DFT results

an oxygen vacancy near the a-SiO2/β-Ga2O3(-201) interface (β-Ga2O3 side of interface 1, 3.7 Å deep, site bound to 3 Ga atoms) was studied in HSE06 (remark: one site in one model; a metastable level; a nearby site is lower; a lower state of another sort isn't counted; not converged with the cell's size; this method missed its lab check; includes rebonding), where its vertical level above valence band of β-Ga2O3 (charge +1 to +2) equals 1.13 eV, its relaxation energy after the vertical transition (charge +1 to +2) equals 1.83 eV and its mass-weighted displacement ΔQ between the charge states (+2/+1) equals 12.6 amu^½ Å.
an oxygen vacancy near the a-Al2O3/β-Ga2O3(-201) interface (β-Ga2O3 side of interface 1, 1.1 Å deep, site bound to 3 Ga atoms) was studied in HSE06 (remark: one site in one model; a metastable level; this method missed its lab check; includes rebonding), where its vertical level above valence band of β-Ga2O3 (charge +1 to 0) equals 3.48 eV, its relaxation energy after the vertical transition (charge +1 to 0) equals 1.49 eV, its vertical level above valence band of β-Ga2O3 (charge 0 to +1) equals 0.75 eV, its relaxation energy after the vertical transition (charge 0 to +1) equals 1.24 eV and its mass-weighted displacement ΔQ between the charge states (+1/0) equals 3.5 amu^½ Å.